{"compound": "a-SiO2 (4.1 OH/nm²)", "system": "band of the bend of CH bonded to two C and Hf (mixed with the C-C stretch of CH bonded to two C and Hf; the 3rd highest in wavenumber of 6 such; 2 modes per cell) at the reacting site after the step O-H* + (O)2Hf(C5H5)(NMe2)* → (O)3Hf(C5H5)* + HNMe2 (earlier: HfCp(NMe2)3 binds at O-H and loses NMe2 as HNMe2, then the grafted group loses NMe2 as HNMe2 to another O-H), simulation cell of 1.5 nm²", "method": "PBEsol", "remark": "not checked against measurements; one small patch, and a learned potential made the glass; the product may have lower forms", "infrared intensity (per cell, field normal to the surface) [km/mol]": 1.8}
{"compound": "Si0.5Ge0.5(100) with each dimer bearing OH at its Si end and H at its Ge end, on alternating sides from dimer to dimer along the row", "system": "band of the bend of GeH bonded to three Si (2 modes per cell) at the reacting site after the step O-H* + MoO2Cl2 → O-MoO2Cl* + HCl, simulation cell of 1.2 nm²", "method": "r²SCAN+rVV10", "remark": "not checked against measurements; one random arrangement of the alloy; the product may have lower forms", "infrared intensity (per cell, field normal to the surface) [km/mol]": 0.3}